Simulation summary

Sc₆Se₅S (space group C2/m, no. 12), neutral Sᵢ defect, cell size N_atoms = 36
functional: vdW-DF2
D(E) averaged from about 0.4 eV below to about 0.4 eV above EF: 0.454 states/eV per atom

Fe₅Co₃B₄ (space group Cm, no. 8), Ni_Fe defect (site 4 of 5), 1 out of 15
functional: r2SCAN+rVV10
D(E) averaged from about 0.4 eV below to about 0.4 eV above EF: 0.499 states/eV per atom
spin polarization around the Fermi energy: -50.71 %
net μ_spin per cell: 45.27 μ_B
maximum atom-resolved spin moment: 2.656 μ_B

L12 FePd₃
functional: OFR2
D(E) averaged from about 0.4 eV below to about 0.4 eV above EF: 0.929 states/eV per atom
spin polarization around the Fermi energy: -45.60 %
maximum atom-resolved spin moment: 3.305 μ_B
experimental value: ordered moment 3.1 μB (Cu3Au type, for Fe, atomically ordered, neutron diffraction)

PdCu₄ (space group C2/m, no. 12), Au_Pd defect, 1 out of 6
functional: LDA
D(E) averaged from about 0.4 eV below to about 0.4 eV above EF: 0.309 states/eV per atom

SnTe (tin telluride) (space group Pnma, no. 62), Se_Te defect, dopant: Se, 6.25%
functional: rVV10
D(E) averaged from about 0.4 eV below to about 0.4 eV above EF: 0.079 states/eV per atom

Hf7ZrC2N2 (space group C2)
functional: OFR2
D(E) averaged from about 0.4 eV below to about 0.4 eV above EF: 0.443 states/eV per atom

ZrPt₅Zn₄ (space group P4/mmm, no. 123), neutral Ptᵢ defect, cell size N_atoms = 40
functional: r²SCAN
D(E) averaged from about 0.4 eV below to about 0.4 eV above EF: 0.341 states/eV per atom

Cu3Au-type PtNi₃, Cu_Pt defect, 1 out of 8
functional: BEEF-vdW
D(E) averaged from about 0.4 eV below to about 0.4 eV above EF: 1.454 states/eV per atom
spin polarization around the Fermi energy: -56.06 %
net μ_spin per cell: 17.71 μ_B
maximum atom-resolved spin moment: 0.661 μ_B

Mo₂C (dimolybdenum carbide) (space group P-31m, no. 162), N_C defect (site 1 of 2), 1 out of 9
functional: r²SCAN
D(E) averaged from about 0.4 eV below to about 0.4 eV above EF: 0.645 states/eV per atom

Ta₂Sn₃Se₁₀ (space group P-1, no. 2), In_Sn defect (site 1 of 2), 1 out of 6
functional: BEEF-vdW
D(E) averaged from about 0.4 eV below to about 0.4 eV above EF: 0.299 states/eV per atom

La₂SeSTe₄, two-dimensional structure
functional: EV93
D(E) averaged from about 0.4 eV below to about 0.4 eV above EF: 0.178 states/eV per atom

LaAg₅ (space group F-43m, no. 216), neutral Bᵢ defect, cell size N_atoms = 24
functional: LDA
D(E) averaged from about 0.4 eV below to about 0.4 eV above EF: 0.473 states/eV per atom

Ba₄Mg₄Pb₃Ge (space group I4mm, no. 107)
functional: rSCAN
D(E) averaged from about 0.4 eV below to about 0.4 eV above EF: 0.169 states/eV per atom

ZrPd₂Sb (space group P6₃/mmc, no. 194), Ga_Sb defect, 1 out of 8
functional: r²SCAN
D(E) averaged from about 0.4 eV below to about 0.4 eV above EF: 0.509 states/eV per atom

Ir₃Si₂ (space group P-3m1, no. 164), Mn_Ir defect (11-fold site), 1 out of 18
functional: r²SCAN
D(E) averaged from about 0.4 eV below to about 0.4 eV above EF: 0.189 states/eV per atom
spin polarization around the Fermi energy: -2.64 %
net μ_spin per cell: 3.037 μ_B
maximum atom-resolved spin moment: 3.291 μ_B

CrZn₃Ir₅ (space group Imm2, no. 44)
functional: r²SCAN
D(E) averaged from about 0.4 eV below to about 0.4 eV above EF: 0.675 states/eV per atom
spin polarization around the Fermi energy: 15.39 %
maximum atom-resolved spin moment: 2.672 μ_B
formation energy referenced to the I4/mmm phases of CrIr₈ and CrZn₈: -74.28 meV atom⁻¹

YIn3Te4 (space group R-3m), neutral Y vacancy, 32-atom cell
functional: LDA
D(E) averaged from about 0.4 eV below to about 0.4 eV above EF: 0.333 states/eV per atom

KTi2F7 (space group Cmmm), neutral F vacancy (site 1 of 3), 30-atom cell
functional: HSE06
D(E) averaged from about 0.4 eV below to about 0.4 eV above EF: 0.021 states/eV per atom
spin polarization around the Fermi energy: 99.27 %
net μ_spin per cell: 7 μ_B
maximum atom-resolved spin moment: 1.020 μ_B

PtPdAl (space group Pnma, no. 62), Si_Al defect, 1 out of 8
functional: r2SCAN+SOC
D(E) averaged from about 0.4 eV below to about 0.4 eV above EF: 0.324 states/eV per atom

GeSi2C2Sn (space group P63mc), neutral Sn-on-Ge antisite, 36-atom cell
functional: OFR2
D(E) averaged from about 0.4 eV below to about 0.4 eV above EF: 0.157 states/eV per atom

Au₅Ag₄In₂ (space group Pbam, no. 55)
functional: PBEsol
D(E) averaged from about 0.4 eV below to about 0.4 eV above EF: 0.293 states/eV per atom
Hill-averaged shear modulus GH: 23.32 GPa
E_Hill: 65.63 GPa
Hill-averaged Poisson ratio: 0.407
longitudinal sound speed in the polycrystalline material: 3.288 km s⁻¹
transverse acoustic velocity vT in polycrystalline form: 1.302 km s⁻¹

Nb2CSe2 (space group P-3m1), neutral Nb interstitial, 35-atom cell
functional: r2SCAN+rVV10
D(E) averaged from about 0.4 eV below to about 0.4 eV above EF: 0.420 states/eV per atom

Ti₇Al (space group Fm-3m, no. 225), neutral Al_Ti defect (next to 2 Al and 10 Ti), cell size N_atoms = 32
functional: TM
D(E) averaged from about 0.4 eV below to about 0.4 eV above EF: 1.414 states/eV per atom

Cu11Al (space group P-62m), Au substituting for Cu (site 4 of 4), 1 in 33
functional: LDA
remark: doubtful
D(E) averaged from about 0.4 eV below to about 0.4 eV above EF: 0.270 states/eV per atom